DFT results

monoclinic ZrO$_2$ (P2$_1$/c, monoclinic), Zr-site Ba (BaZr), charge -1, spin 1/2, about C1 symmetry, nucleus: Zr with 7 O at 2.05 to 2.23 Å, 2.19 Å from the atom with the most spin by hybrid DFT (HSE06) (remark: this charge is never the stable one) -> e²qQ/h (⁹¹Zr) 21.5 MHz, EFG asymmetry parameter η 0.78, site spin magnetisation (Voronoi-cell integration) -0.007 electrons, integrated s spin density inside the atomic PAW sphere -0.001 electrons, p contribution to the site's PAW-sphere spin magnetisation -0.001 electrons, d-orbital spin population in the atom's PAW sphere -0.005 electrons
ordered Hf$_{0.5}$Zr$_{0.5}$O$_2$ (Pc, monoclinic), complex formed by an O self-interstitial and Hf-site W ($\mathrm{O_{i}}$–$\mathrm{W_{Hf}}$), polar orthorhombic phase, Hf and Zr in alternate (001) planes, charge -2, spin 1, about C1 symmetry, nucleus: Zr with 8 O at 2.06 to 2.87 Å, 3.51 Å from the atom with the most spin by r2SCAN on HSE06 geometries (remark: not checked against measurements) -> e²qQ/h (⁹¹Zr) -17.1 MHz